[PBEsol + Boltzmann transport with a constant relaxation time] Lu3Ru (Pnma), r2SCAN structure, axes c < a < b (remark: the same calculation in r2SCAN missed its lab check on Hall coefficients for a constant mean free path): ordinary weak-field Hall coefficient at 295 K (negative if electron-like) (field along a) = -5.74 ×10⁻¹⁰ m³/C, ordinary weak-field Hall coefficient at 295 K (negative if electron-like) (field along b) = -7.05 ×10⁻¹⁰ m³/C, ordinary weak-field Hall coefficient at 295 K (negative if electron-like) (field along c) = -3.32 ×10⁻¹⁰ m³/C, ordinary weak-field Hall coefficient at 295 K (negative if electron-like) (averaged over directions) = -5.37 ×10⁻¹⁰ m³/C
[LAK on r2SCAN geometries] SnO₂ (P42/mnm) doped on the Sn site at an atomic ratio Sb/(Sb+Sn) of 6.25% (1.7×10²¹ cm⁻³), periodic array of neutral dopants, at the undoped r2SCAN lattice, no spin-orbit coupling (remark: not checked against measurements): number of free electrons per dopant = 1
[optB88-vdW//rev-vdW-DF2] the reaction RhH(CO)2* + H* → Rh(CO)2* + H2* on Rh(111) (remark: the same calculation in rev-vdW-DF2 missed its lab check; the barrier may be too low, as DFT didn't follow the whole path): activation barrier from the separately adsorbed reactants = 1.00 eV
[RPBE on rescaled rev-vdW-DF2 geometries] Sn in place of one Ru atom 4.2 Å below the Ru/Si-terminated CsCl-type RuSi(110) surface (remark: the same calculation in rev-vdW-DF2 missed its lab check on pure metals): substitution energy (Sn taken from solid α-Sn, Ru returned to solid Ru) = 4.86 eV
[ωB97M-V/SMD//B3LYP-D4] aqueous cleavage of the Sn-O bond of Sn(OH)3-OGa(OH)2(H2O) (a cluster model of an oxide of In, Ga, Zn or Sn, such as IGZO or ITO) by water, 3 further explicit waters, in pure water, hydrolysis (remark: this method missed its lab check; the change with temperature is unreliable; the metal has fewer neighbors than in many solids, so may react far more easily than its film; the metal may hold too few waters; ωB97M-V's barriers on metals are below measured ones; forms with a further bridge, which can be much lower, were left out): Gibbs energy barrier at 80 °C (largest rise from the reactants or any minimum reached first) = 46.6 kJ/mol, log10 of the Eyring rate per bond in s⁻¹ (80 °C, in pure water) = 6.0, Gibbs energy barrier at 160 °C (largest rise from the reactants or any minimum reached first) = 48.1 kJ/mol, log10 of the Eyring rate per bond in s⁻¹ (160 °C, in pure water) = 7.2
[RPBE] Pd₂Si (P-62m, no. 189), Si interstitial (remark: the same calculation in r2SCAN missed its lab check on diffusion in compounds; a lower path may exist; the crystal distorts easily, so it may depend on the cell): migration barrier (in the basal plane) = 2.88 eV, activation energy of diffusion, formation plus migration (in the basal plane, stoichiometric crystal at 300 °C) = 3.35 eV
[HSE06 ΔSCF on r2SCAN geometries] monoclinic HfO₂, substitutional P on the Hf site, charge -1, atom: O with 1 P at 1.65 Å and 2 Hf at 2.12 to 2.24 Å, 1.6 Å from the defect (remark: such values missed their lab check): core-level O 1s binding-energy shift (relative to the same site in the perfect crystal) = 0.89 eV, core-level O 1s binding-energy shift (relative to the mean over O's sites in the perfect crystal) = 0.63 eV
[TASK] missing O atom with H added, near the boundary of amorphous HfO₂ on amorphous SiO₂, 0.3 Å into the amorphous HfO2 from interface 1 (remark: one site in one model; its depth differs with its charge; the same calculation in HSE06 missed its lab check): transition level above valence band of amorphous HfO2 (+1/-1) = 3.52 eV
[RPBE] O-doped Σ3 (112)[1-10] symmetric tilt grain boundary of fcc Ir, one solute atom per 0.72 nm² (remark: the same calculation in r2SCAN missed its lab check): segregation energy from a substitutional site in bulk Ir (negative if bound) (most stable site) = -0.58 eV
[r2SCAN on r2SCAN+rVV10 geometries] Mo(110), with half a layer of O in threefold hollows (2×1), C atom (bonded to H, N and C; one of 2 alike) of intact adsorbed pyridine, coverage 0.89 per nm²: Bader charge of C (ground state) = 0.52 e, Bader charge of C (with the core hole, counting its charge) = -0.78 e, adsorbate's gain of Bader electrons with the core hole (which overstates the charge transfer) = 0.88
[HISS] an O vacancy near the interface of amorphous Al2O3 on amorphous InGaZn4O7, 2.1 Å into the amorphous Al2O3 from interface 2, at a site bonded to 3 Al, Fermi level at the VBM of amorphous InGaZn4O7, against O2 molecules (remark: one site in one model; not converged with the cell's size; not checked against measurements): formation energy (charge +1) = 3.38 eV, formation energy (charge 0) = 6.18 eV
[r2SCAN meta-GGA] amorphous In-Ga-Zn oxide (In:Ga:Zn = 1:2:1), O atom (bonded to 3 Ga; 3.72 Å from the defect) at interstitial H (charge -1; as a hydroxyl; nearest metals Zn at 2.4 Å, Ga at 2.5 Å, Zn at 2.6 Å, Ga at 2.7 Å and Zn at 2.7 Å) (remark: such values missed their lab check; a learned potential made the glass; it may ionize in a larger cell; metals trap two of the electrons, and in HSE06 such forms are almost never as stable as charge +1): quadrupole coupling C_Q of ¹⁷O = 5.73 MHz, field-gradient asymmetry η = 0.24
[r2SCAN+rVV10] originally bare (010) face of alpha-MoO₃ with 7.0 oxygen atoms removed per square nanometer and 2 F put in place of each, 1.29 nm² cell (remark: a rebuilt layer, which a real surface needn't reach; the slab may be too thin): mean Bader charge before the modification (surface Mo bonded to 2 F of the added atoms) = 2.80 e, mean Bader charge after the modification (surface Mo bonded to 2 F of the added atoms) = 2.88 e, mean length of the intact back bonds to O before the modification (surface Mo bonded to 2 F of the added atoms) = 1.965 Å, mean length of the intact back bonds to O after the modification (surface Mo bonded to 2 F of the added atoms) = 1.961 Å
[GGA-PBEsol] TiO₂ in the rutile structure with Al on 2 of the Ti sites and 1 O site left vacant in 16 formula units, lowest arrangement found, (110) film at -2% biaxial strain, space group Fmm2, the ideal rutile cell's axes a ≤ b, single domain at 0 K and fixed strain (remark: the same calculation in r2SCAN+rVV10 missed its lab check; the rutile cell can't hold a distortion that may lower it; for one orientation of the dopants; undoped rutile TiO2 comes out much too soft): permittivity between fields of ±1 MV/cm (normal to the film) = 37.8, polarization induced by 1 MV/cm (normal to the film, in the stiffer sense) = 2.87 μC/cm², energy density stored at 1 MV/cm (normal to the film, in the stiffer sense) = 1.39 J/cm³
[GGA-PBEsol] Pt (Fm-3m, no. 225), freestanding 1.25-nm-diameter nanowire oriented along the [111] direction, 55 atoms per repeat (remark: this method missed its lab check on elements' work functions): work function = 5.50 eV
[HSE06 + Boltzmann transport with a constant mean free path] NaSb₃Zn₄ (P6₃/mmc, no. 194), r2SCAN structure (remark: not checked against measurements; its Fermi surface is small, so slight doping could change this greatly; it has a gap, or nearly one, in some functional, so may be no metal): transverse orbital magnetoresistance Δρ/ρ (averaged over three axes, with field times mean free path at 100 T nm) = 9.6 %, transverse orbital magnetoresistance Δρ/ρ (averaged over three axes, with field times mean free path at 1000 T nm) = 250 %, longitudinal orbital magnetoresistance Δρ/ρ (averaged over three axes, with field times mean free path at 100 T nm) = 3.3 %, longitudinal orbital magnetoresistance Δρ/ρ (averaged over three axes, with field times mean free path at 1000 T nm) = 10 %
[HSE06-D3(BJ)//r2SCAN+rVV10] amorphous SiO2 with 4.1 OH per nm², reaction O-H* + Mo(NtBu)2(NMe2)2 → O-Mo(NtBu)2(NMe2)* + HNMe2 (Mo(NtBu)2(NMe2)2 = bis(tert-butylimido)bis(dimethylamido)molybdenum) at a full inhibitor layer of butylphosphonic acid (bound by BuPO3H2 + OH* → PC4H10O3* + H2O; 3.4 per nm²), 1.45 nm² cell (remark: not checked against measurements; from a constrained structure, not a true saddle; one patch of a glass that a learned potential made; the slab has a lower form): transition-state energy (relative to the separated reactants) = 4.31 eV, activation barrier (from the adsorbed state) = 5.30 eV
[r2SCAN+rVV10] slab model of the monoclinic HfO₂ (-111) surface (P21/c, free-standing, 6 cation layers), bare, doped with 1 Al for Hf and 1 F for O per 44 Å² cell, dopants in the middle layers (remark: not checked against measurements): mean effective coordination number of Al = 5.9, mean bond length of Al = 1.946 Å, mean Bader charge of Al = 2.53 e, mean number of cations bound to F = 3, mean bond length of F = 2.130 Å, mean Bader charge of F = -0.84 e
[HSE06//r2SCAN+rVV10] clean (110) surface of rutile-phase SnO₂ following HCl adsorption to a coverage of 3.1 molecules/nm², removal of one surface atom as SnCl4(g), 1.29 nm² cell (remark: not checked against measurements; an upper bound; sensitive to the slab's thickness): removal energy (at the easiest site found, with any ligands taken from the surface) = 6.43 eV
[DFT-LDA] polar Pca2₁ ZrO₂ containing Lu on 6.25% of cation sites together with compensating O-site vacancies on 1.56% of O sites, stress-free, one quasi-random Zr30Lu2O63 cell, single domain, axis 1 the long one and 3 along the polarization as counted from fluorite (remark: not checked against measurements): piezoelectric constant e33 = -1.55 C/m², piezoelectric constant e31 = -0.77 C/m², piezoelectric constant e32 = -1.56 C/m², piezoelectric constant e15 = -0.10 C/m², piezoelectric constant e24 = 0.77 C/m²
[a mean-field microkinetic model on optB88-vdW//rev-vdW-DF2 (worse than guessing on published processes)] thermal ALD of Al3Ti on Al-terminated Al3Ti(110) from Ti(N(CH3)2)3Cp, then AlCl3, then H2, doses: 10 Pa for 2 s then 100 Pa for 10 s then 100 Pa for 10 s, with 5 s purges (remark: this model missed its lab check; the model has no sink for the precursor's carbon, so any that stays limits growth; saturation is unsure, as dense layers rebuild the surface; no growth of Al3Ti, with solid TiC favoured; that may be false, as this functional puts deposition too far uphill): net Al growth per cycle (100 °C) = 0.00 atoms/nm², net Ti growth per cycle (100 °C) = 0.00 atoms/nm²
[HSE06 hybrid DFT] polar Pca2₁ ZrO₂ containing Y on 18.8% of cation sites together with compensating O-site vacancies on 4.69% of O sites, stress-free, one quasi-random Zr26Y6O61 cell (remark: not checked against measurements; the polar phase is strongly distorted; a more distorted form of the stress-free polar phase is lower): calculated band gap (counting any defect levels) = 5.1 eV
[r2SCAN + Boltzmann transport with electron-phonon scattering] A15 IrNb₃ (remark: this method missed its lab check): phonon-limited resistivity at 295 K = 29.3 μΩ cm, electron mean free path at 295 K, as ρλ over the phonon-limited resistivity = 4.75 nm
[LAK ΔSCF on r2SCAN geometries] amorphous In-Ga-Zn-O (In:Ga:Zn = 4:2:3), Zn atom (with a share of the trapped electrons; neighbours O at 1.96, 2.02 and 2.04 Å; nearest metal In at 2.63 Å; 2.3 Å from the defect) at interstitial H (charge -1; as a hydroxyl; nearest metals Zn at 2.3 Å, Zn at 2.3 Å, Zn at 2.5 Å, In at 2.7 Å and In at 3.1 Å) (remark: not checked against measurements; a learned potential made the glass; it may ionize in a larger cell; metals trap two of the electrons, and in HSE06 such forms are almost never as stable as charge +1; without the cell's charged background, about 0.2 eV higher per unit of positive charge): core-level Zn 2p binding-energy shift (relative to its element's mean in the defect-free film) = 0.01 eV